| compound | symmetry | system | functional | remark | result |
|---|---|---|---|---|---|
| wurtzite zinc oxide | No. 186 | N_{O}–V_{Zn} center, net spin 0 μB at charge +3 and 1 μB at charge +2, in a metastable form at charge +2 | DFT-r2SCAN | it has rearranged away from the named sites; the same atoms are lower as another defect; one charge is never the lowest (negative U) | generalized coordinate change ΔQ, charge states +3/+2 3.45 amu^½ Å; largest shift in atomic position between the relaxed +3 and +2 charge states 0.21 Å |
| h-boron nitride | No. 194 | Al_{B}–Be_{B} center, at the measured lattice, charge 0, spin 1/2, about C1 symmetry, nucleus: B with 3 N at 1.41 to 1.44 Å, 1.41 Å from the atom with the most spin | PBEsol on HSE06 geometries | - | isotropic ¹¹B hyperfine coupling constant -16.0 MHz; ¹¹B anisotropic hyperfine constant b (A∥ = a + 2b) 2.67 MHz; ¹¹B nuclear quadrupole coupling eQV_zz/h 3.56 MHz; net unpaired spin inside the atomic Voronoi polyhedron 0.004 electrons |
| 4H-silicon carbide | No. 186 | Pt_{i}, 4H polytype, charge -1, spin 1/2, about C1 symmetry | DFT-HSE06 | - | total net spin on carbon atoms 0.39 electrons; total net spin on platinum atoms 0.00 electrons; total net spin on silicon atoms 0.61 electrons |
| monoclinic gallium oxide | - | Au_{Ga}, on the Ga site with 6 O neighbours at a mean 2.00 Å, net spin 1 μB at charge -1 and 0 μB at charge -2 | DD-r2SCAN | it has rearranged away from the named sites; such values missed their lab check | vertical optical transition energy for electron ionization at q = -2 2.95 eV |
| a free-standing (0001) film of 6 cation layers cut from hexagonal (P-3m1) La2O3 | - | indexed on a 3.9 × 3.9 × 6.1 Å cell, 2×2 cell, bare, doped with 2 Sr for La and 1 O vacancy per 53 Å² cell, dopants in the outermost cation layer | r2SCAN on r2SCAN+rVV10 geometries | the same calculation in r2SCAN+rVV10 missed its lab check | E_seg relative to the middle of the film (negative means favorable) -0.144 eV per Sr |
| amorphous In-Ga-Zn-O (In:Ga:Zn = 3:2:1) | - | In atom (bonded to 6 O; 3.74 Å from the defect) at an O vacancy holding one H (charge -1; as H on metal; the missing O was bonded to 2 In, 1 Ga and 1 Zn; nearest metals Ga at 2.1 Å, In at 2.1 Å, Zn at 2.5 Å, In at 2.5 Å and In at 3.6 Å) | LAK on r2SCAN geometries | such values missed their lab check, which had only other elements; a learned potential made the glass; metals trap two of the electrons, and in HSE06 such forms are almost never as stable as charge +1; includes a lasting rearrangement of the glass; the sign means little, as η is near 1 | quadrupole coupling constant C_Q of ¹¹⁵In 142 MHz |
| bare (10-10)-oriented GaN surface | - | recoil ejection of Ga from the surface, kick along the outward normal to the Ga atom, which has 4 Ga-N bonds to the surface and lies 0.82 Å below the highest atom, 0.99 nm² cell at 0 K | r2SCAN molecular dynamics | not checked against measurements | estimated asymptotic outward kinetic energy of Ga for an initial recoil energy of 14.15 eV 0.29 eV; estimated asymptotic outward kinetic energy of Ga for an initial recoil energy of 15.17 eV 1.82 eV |
| missing nitrogen atom with 2 added hydrogen atoms near the Si(001)/Si3N4 interface | - | 0.3 Å into the amorphous Si3N4 from interface 1 | DFT-HSE06 | one site in one model; the passivant doesn't stay bonded at the defect; this method missed its lab check | isotropic HFCC (29Si) of the atom with the largest spin population, charge state +2 -1133.6 MHz |